Calculations on a vanadium atom occupying a Ti lattice site in brookite titanium(IV) oxide with r2SCAN with HSE06 band edges yield an emission FWHM at 300 K for hole capture in charge state 0 of 0.59 eV.

Calculations on Ag<sub>i</sub> in quartz (silicon(IV) oxide) in P3<sub>2</sub>21, No. 154 with r2SCAN with HSE06 band edges (remark: further charges may be stable) yield an unpaired electron count at charge +2 of 1, an unpaired electron count at charge +1 of 0.00 and an unpaired electron count at charge -1 of 0.00.

Calculations on tetragonal dibarium magnesium disilicate with r2SCAN with HSE06 band edges (remark: only lower bounds) yield an n-type doping limit below the CBM of 0.20 eV.

With r2SCAN, we obtain for a (101)-oriented surface of Ti<sub>2</sub>Mo<sub>2</sub>Ru in I4/mmm, No. 139 (top layer Ti, then Mo) a half the trace of the surface stress tensor (tensile positive) of 2.6 N/m.

Calculations on N<sub>O</sub> in Rb<sub>2</sub>Li<sub>14</sub>Pb<sub>3</sub>O<sub>14</sub> in Immm, No. 71 (8l Wyckoff site, x = 0, y = 0.19, z = 0.37) with r2SCAN with HSE06 band edges (remark: further charges may be stable) yield a 0–0 transition energy for hole capture starting from charge state -1 of 1.92 eV, a Franck–Condon shift for hole capture at charge -1 of 0.84 eV, a ⟨ħω⟩ (h⁺ capture, initial q = -1) of 53 meV, a lower-bound estimate of the Huang–Rhys parameter S for hole trapping in charge state -1 of 15.8, a classical barrier height E<sub>b</sub> for nonradiative h⁺ capture at q = -1 of 0.34 eV and a peak emission energy E<sub>em</sub> for hole capture at charge -1 (if radiative) of 1.08 eV.

Calculations on O<sub>S</sub> in 10H-zinc monosulfide (Wyckoff 2b, x = 1/3, y = 2/3, z = 0.18, at the chemical potential limit most favourable to the defect) with r2SCAN with HSE06 band edges yield an E<sub>f</sub>(q = 0, E<sub>F</sub> = E<sub>VBM</sub>) of 0.66 eV, an E<sub>f</sub>(q = -1, E<sub>F</sub> = E<sub>VBM</sub>) of 4.33 eV and an E<sub>f</sub>(q = -2, E<sub>F</sub> = E<sub>VBM</sub>) of 8.21 eV.

With r2SCAN with HSE06 band edges, we obtain for O vacancy in SrZrO3 in Pnma (site 4c at 0.48 0.25 0.57, in the growth that favours it most) (remark: further charges may be stable) an E<sub>f</sub>(q = +2, E<sub>F</sub> = E<sub>VBM</sub>) of -7.01 eV, an E<sub>f</sub>(q = +1, E<sub>F</sub> = E<sub>VBM</sub>) of -3.41 eV and an E<sub>f</sub>(q = 0, E<sub>F</sub> = E<sub>VBM</sub>) of 1.15 eV.

Calculations on Zn on Al's site next to interstitial Cu in α-Al2O3 in R-3c with r2SCAN (remark: Zn_Al–Cu_i can rearrange into a lower defect) yield a metastable acceptor ionization energy (0/-1) of 6.79 eV.

With RPA+ on HSE06's orbitals, we obtain for Ni migration by the interstitial mechanism in ZnSe (zinc-blende, charge 0) (remark: this method missed its lab check) an E<sub>m</sub> (3D) of 0.53 eV.

With r2SCAN+rVV10 with HSE06 band edges, we obtain for Vac<sub>Se</sub> in δ-gallium monoselenide in P6<sub>3</sub>mc, No. 186 (Wyckoff site 2b, x = 1/3, y = 2/3, z = 0.61) an unpaired electron count at charge 0 of 0.00, an unpaired electron count at charge -1 of 1 and an unpaired electron count at charge -2 of 0.00.

Calculations on a (100)-oriented surface of Heusler MgNi<sub>2</sub>Sb (top layer 2 Ni, then MgSb) with r2SCAN yield a work function of 4.67 eV.

With r2SCAN with HSE06 band edges, we obtain for Mg<sub>Ga</sub> in rhombohedral perovskite lanthanum gallium oxide an acceptor ionization energy (0/-1) of 0.62 eV and a transition level ε(0/-1) measured down from the CBM of 4.85 eV.

With r2SCAN, we obtain for a (102)-oriented surface of ZrCuSiAs-type LaZnAsO (top layer ZnO, then As, from the bulk band edges) a VBM depth below vacuum of 3.92 eV.

With HSE06, we obtain for Ca on Ga's site next to Fe on Ga's site in wurtzite GaN in P63mc (remark: shallow levels aren't counted) a maximum stable defect charge q of 1 e and a most negative thermodynamically stable charge state of -1 e.

With r2SCAN, we obtain for neutral Vac<sub>O</sub> in Ba<sub>2</sub>Ta<sub>15</sub>O<sub>32</sub> in R-3, No. 148 (6c site (0, 0, 0.24), under O-rich conditions) a formation enthalpy of 6.00 eV.

Calculations on F<sub>O</sub> in Zn<sub>2</sub>BeO<sub>3</sub> in Imm2, No. 44 (2b lattice site, (x, y, z) = (0, 0.5, 0.3), growth limit where this defect forms most easily) with r2SCAN with HSE06 band edges yield a defect formation energy with E<sub>F</sub> halfway between the VBM and CBM of -0.56 eV.